Computed values

We ran ωB97M-V/C-PCM//B3LYP-D4 on the aqueous oxidation of the Si-Si bond of Si(SiH3)F2-SiH3 (a cluster model of silicon) by peracetic acid with HF (3 further explicit waters, etchant at 1 mol/L, its parts already together, multistep oxidation) (remark: this method missed its lab check; the change with temperature is unreliable) and found that its log10(k_Eyring/s⁻¹) per bond at 80 °C with 1 mol/L pre-associated etchant is 1.2.
We ran r2SCAN-D4/SMD//B3LYP-D4 on Ge-Ge bond cleavage by aqueous HF in the GeH(SiH3)2-GeH3 cluster model of SiGe (3 further explicit waters, etchant at 1 mol/L, direct path with no adduct) (remark: this method missed its lab check; the change with temperature is unreliable; ωB97M-V's barriers for Ge and SiGe are far above those from measured etch rates) and found that its log10 of the per-bond transition state theory rate in s⁻¹ at 80 °C in 1 M etchant is -12.8.
When water attack on cluster-modeled GeO2 (Ge(OH)3-OGe(OH)3) with Ge-O bond rupture in aqueous solution (3 further explicit waters, in pure water, associative path) is calculated with PBE0-D3(BJ)/SMD//B3LYP-D4 (remark: this method missed its lab check; the change with temperature is unreliable), the log10 of the Eyring rate constant per bond (s⁻¹) in pure water at 80 °C is 4.5 and the log10 of the Eyring rate constant per bond (s⁻¹) in pure water at 160 °C is 4.0.
When the reaction of the HF2⁻ anion with Si(CH2SiH3)(OH)2–NHSiH3 (model compound for SiCN) that cleaves the Si–N linkage in water (3 further explicit waters, etchant at 1 mol/L, associative path) is calculated with PBE0-D3(BJ)/SMD//B3LYP-D4 (remark: this method missed its lab check; the change with temperature is unreliable; ωB97M-V's Si-N barriers are far below those from measured etch rates), the log10 of the per-bond transition state theory rate in s⁻¹ at 80 °C in 1 M etchant is 1.0.
When the aqueous reaction between the HF2⁻ anion and Si(CH2SiH3)2F-CH2SiH3 (a cluster analogue of SiC or SiCO) that breaks the Si–C linkage (3 further explicit waters, etchant at 1 mol/L, direct path with no adduct) is calculated with r2SCAN-D4/SMD//B3LYP-D4 (remark: this method missed its lab check; the change with temperature is unreliable; B3LYP-D4 and ωB97M-V disagree, so the saddle may be misplaced), the log10 of the per-bond transition state theory rate in s⁻¹ at 80 °C in 1 M etchant is -10.1.
We ran PBE0-D3(BJ)/SMD//B3LYP-D4 on the wet-etch step in which aqueous OH⁻ and N(CH3)4⁺ together break the Ge-Si bond of the SiGe model Ge(SiH3)(OH)2-SiH3 (3 further explicit waters, etchant at 1 mol/L, its parts already together, associative path) (remark: this method missed its lab check; the change with temperature is unreliable; ωB97M-V's barriers for Ge and SiGe are far above those from measured etch rates) and found that its log10(k_Eyring/s⁻¹) per bond at 80 °C with 1 mol/L pre-associated etchant is 1.6.
When the aqueous cleavage of the Si-N bond of SiF3-N(SiH3)2 (a cluster model of silicon nitride) by NH2OH (by its O) (3 further explicit waters, etchant at 1 mol/L, associative path) is calculated with PBE0-D3(BJ)/SMD//B3LYP-D4 (remark: this method missed its lab check; the change with temperature is unreliable; ωB97M-V's Si-N barriers are far below those from measured etch rates), the log10 of the per-bond transition state theory rate in s⁻¹ at 80 °C in 1 M etchant is 3.6.
We ran LC-ωPBE-D3(BJ)/SMD//B3LYP-D4 on the reaction of the HF2⁻ anion with Si(OSiH3)2(OH)–OH (model compound for SiO2) that cleaves the Si–O linkage in water (3 further explicit waters, etchant at 1 mol/L, associative path) (remark: this method missed its lab check; the change with temperature is unreliable) and found that its log10 of the per-bond transition state theory rate in s⁻¹ at 80 °C in 1 M etchant is 2.5.
When the aqueous cleavage of the Ga-O bond of Ga(OH)2(H2O)-OSn(OH)3 (a cluster model of an oxide of In, Ga, Zn or Sn, such as IGZO or ITO) by F⁻ (3 further explicit waters, etchant at 1 mol/L, a path on which the metal first binds the new group) is calculated with LC-ωPBE-D3(BJ)/SMD//B3LYP-D4 (remark: this method missed its lab check; the change with temperature is unreliable; the metal has fewer neighbors than in many solids, so may react far more easily than its film; the metal may hold too few waters; ωB97M-V's barriers on metals are below measured ones; forms with a further bridge, which can be much lower, were left out), the log10 of the per-bond transition state theory rate in s⁻¹ at 80 °C in 1 M etchant is 9.8.
When the aqueous cleavage of the Y-O bond of Y(OH)F(H2O)-OY(OH)2(H2O) (a cluster model of Y2O3) by OH⁻ (3 further explicit waters, etchant at 1 mol/L, hydrolysis) is calculated with r2SCAN-D4/SMD//B3LYP-D4 (remark: this method missed its lab check; the change with temperature is unreliable; the metal has fewer neighbors than in many solids, so may react far more easily than its film; the metal may hold too few waters; ωB97M-V's barriers on metals are below measured ones; forms with a further bridge, which can be much lower, were left out), the log10 of the per-bond transition state theory rate in s⁻¹ at 80 °C in 1 M etchant is 7.6.
When the aqueous cleavage of the Sc-O bond of ScF2(H2O)-OSc(OH)2(H2O) (a cluster model of Sc2O3) by water (3 further explicit waters, in pure water, hydrolysis) is calculated with r2SCAN-D4/SMD//B3LYP-D4 (remark: this method missed its lab check; the change with temperature is unreliable; the metal has fewer neighbors than in many solids, so may react far more easily than its film; the metal may hold too few waters; ωB97M-V's barriers on metals are below measured ones; forms with a further bridge, which can be much lower, were left out), the log10 of the Eyring rate constant per bond (s⁻¹) in pure water at 80 °C is 5.4 and the log10 of the Eyring rate constant per bond (s⁻¹) in pure water at 160 °C is 6.6.
When the aqueous cleavage of the Ti-O bond of Ti(OH)3-OTi(OH)3 (a cluster model of TiO2) by HCl (3 further explicit waters, etchant at 1 mol/L, its parts already together, a path on which the metal first binds the new group) is calculated with PBE0-D3(BJ)/SMD//B3LYP-D4 (remark: this method missed its lab check; the change with temperature is unreliable; the metal has fewer neighbors than in many solids, so may react far more easily than its film; the metal may hold too few waters; ωB97M-V's barriers on metals are below measured ones; forms with a further bridge, which can be much lower, were left out), the log10(k_Eyring/s⁻¹) per bond at 80 °C with 1 mol/L pre-associated etchant is 5.2.
We ran ωB97M-V/C-PCM//B3LYP-D4 on Si-O scission by OH⁻(aq) in Si(OH)3-OZr(OH)3 (Zr silicate cluster) (3 further explicit waters, etchant at 1 mol/L, associative path) (remark: this method missed its lab check; the change with temperature is unreliable; the metal has fewer neighbors than in many solids, so may react far more easily than its film; the metal may hold too few waters; forms with a further bridge, which can be much lower, were left out) and found that its log10 of the per-bond transition state theory rate in s⁻¹ at 80 °C in 1 M etchant is 0.6.
When hydrolytic Si–O cleavage facilitated by aqueous F⁻ in a Si(OSiH3)(OH)2-OSiH3 cluster representing SiO2 (3 further explicit waters, etchant at 1 mol/L, associative path) is calculated with LC-ωPBE-D3(BJ)/SMD//B3LYP-D4 (remark: this method missed its lab check; the change with temperature is unreliable), the log10 of the per-bond transition state theory rate in s⁻¹ at 80 °C in 1 M etchant is -0.4.
When the aqueous cleavage of the Ge-Si bond of Ge(SiH3)2(OH)-SiH3 (a cluster model of SiGe) by water (3 further explicit waters, in pure water, direct path with no adduct) is calculated with r2SCAN-D4/SMD//B3LYP-D4 (remark: this method missed its lab check; the change with temperature is unreliable; ωB97M-V's barriers for Ge and SiGe are far above those from measured etch rates), the log10 of the Eyring rate constant per bond (s⁻¹) in pure water at 80 °C is -11.9 and the log10 of the Eyring rate constant per bond (s⁻¹) in pure water at 160 °C is -8.8.
We ran PBE0-D3(BJ)/SMD//B3LYP-D4 on the aqueous reaction between the HF2⁻ anion and Si(OH)3-CH2SiH3 (a cluster analogue of SiC or SiCO) that breaks the Si–C linkage (no further explicit waters, etchant at 1 mol/L, associative path) (remark: this method missed its lab check; the change with temperature is unreliable; B3LYP-D4 and ωB97M-V disagree, so the saddle may be misplaced; with so few waters the separated reactants lie too high, so the etchant seems too reactive) and found that its log10 of the per-bond transition state theory rate in s⁻¹ at 80 °C in 1 M etchant is -6.0.
We ran LC-ωPBE-D3(BJ)/SMD//B3LYP-D4 on water attack on cluster-modeled SiO2 (Si(OSiH3)2Cl-OSiH3) with Si-O bond rupture in aqueous solution (3 further explicit waters, in pure water, associative path) (remark: this method missed its lab check; the change with temperature is unreliable) and found that its log10 of the Eyring rate constant per bond (s⁻¹) in pure water at 80 °C is 1.7 and its log10 of the Eyring rate constant per bond (s⁻¹) in pure water at 160 °C is 1.9.
We ran PBE0-D3(BJ)/SMD//B3LYP-D4 on the reaction of the HF2⁻ anion with Ga(OH)2(H2O)–AsH2 (model compound for GaAs) that cleaves the Ga–As linkage in water (3 further explicit waters, etchant at 1 mol/L, a path on which the metal first binds the new group) (remark: this method missed its lab check; the change with temperature is unreliable; the metal has fewer neighbors than in many solids, so may react far more easily than its film; the metal may hold too few waters; ωB97M-V's barriers on metals are below measured ones) and found that its log10 of the per-bond transition state theory rate in s⁻¹ at 80 °C in 1 M etchant is 1.3.
We ran ωB97M-V/C-PCM//B3LYP-D4 on the breaking of the Si-O bond in a cluster model of SiO2, Si(OH)3-OSiH3, on reaction with HF in the aqueous phase (2 further explicit waters, etchant at 1 mol/L, associative path) (remark: this method missed its lab check; the change with temperature is unreliable) and found that its log10 of the per-bond transition state theory rate in s⁻¹ at 80 °C in 1 M etchant is 0.5.
We ran PBE0-D3(BJ)/SMD//B3LYP-D4 on the aqueous cleavage of the Sn-O bond of Sn(OH)3-OIn(OH)2(H2O) (a cluster model of an oxide of In, Ga, Zn or Sn, such as IGZO or ITO) by HF2⁻ (3 further explicit waters, etchant at 1 mol/L, a path on which the metal first binds the new group) (remark: this method missed its lab check; the change with temperature is unreliable; the metal has fewer neighbors than in many solids, so may react far more easily than its film; the metal may hold too few waters; ωB97M-V's barriers on metals are below measured ones; forms with a further bridge, which can be much lower, were left out) and found that its log10 of the per-bond transition state theory rate in s⁻¹ at 80 °C in 1 M etchant is 5.0.
We ran PBE0-D3(BJ)/SMD//B3LYP-D4 on cleavage of the Si–O bond in Si(CH3)(OH)2-OSiH3, a molecular model of low-k organosilicate glass, by aqueous HCl (3 further explicit waters, etchant at 1 mol/L, its parts already together, associative path) (remark: this method missed its lab check; the change with temperature is unreliable) and found that its log10(k_Eyring/s⁻¹) per bond at 80 °C with 1 mol/L pre-associated etchant is -1.4.
When Si nitride Si-N bond cleavage by H2PO4⁻ (Si(OH)3-N(SiH3)2 cluster, aqueous phase) (3 further explicit waters, etchant at 1 mol/L, associative path) is calculated with LC-ωPBE-D3(BJ)/SMD//B3LYP-D4 (remark: this method missed its lab check; the change with temperature is unreliable; ωB97M-V's Si-N barriers are far below those from measured etch rates), the log10 of the per-bond transition state theory rate in s⁻¹ at 80 °C in 1 M etchant is 2.2 and the log10 of the per-bond transition state theory rate in s⁻¹ at 160 °C in 1 M etchant is 2.2.
When the aqueous cleavage of the Si-H bond of SiH2(GeH3)-H (a cluster model of SiGe) by HF2⁻ (3 further explicit waters, etchant at 1 mol/L, associative path) is calculated with PBE0-D3(BJ)/SMD//B3LYP-D4 (remark: this method missed its lab check; the change with temperature is unreliable), the log10 of the per-bond transition state theory rate in s⁻¹ at 80 °C in 1 M etchant is 0.8.
We ran PBE0-D3(BJ)/SMD//B3LYP-D4 on aqueous-phase Si–Si bond scission in the Si(SiH3)(OH)2-SiH3 cluster model of Si through acid hydrolysis by H3O⁺ (3 further explicit waters, etchant at 1 mol/L, direct path with no adduct) (remark: this method missed its lab check; the change with temperature is unreliable; probably too high, as the hydronium must stay beside the bond) and found that its log10 of the per-bond transition state theory rate in s⁻¹ at 80 °C in 1 M etchant is -8.9 and its log10 of the per-bond transition state theory rate in s⁻¹ at 160 °C in 1 M etchant is -6.8.